| Formula | System | Theory | Remark | Lowest segregation energy E_seg,min with respect to the most stable solute site in bulk Ru (negative if bound) [eV] |
|---|---|---|---|---|
| Cu at the (11-21)[1-100] symmetric tilt grain boundary in hcp Ru | solute coverage 1.19 atoms/nm² | RPBE | the same calculation in r2SCAN missed its lab check | -0.50 |